Computed values

cubic AuCo4Sc (F-43m), neutral antisite Sc on the Au sublattice, 24 atoms per supercell by r²SCAN => avg. 1NN radial relaxation around the defect (+ outward, − inward) 0.018 Å, maximum atomic displacement in the host lattice 0.106 Å
Pb3Zn2S5 (C2/m), (010) surface, 8.2 Å film by HSE06 => average distance from each atom to its closest neighbor 2.426 Å, height difference between the highest and lowest nuclei in the film 7.364 Å, min. internuclear distance 2.230 Å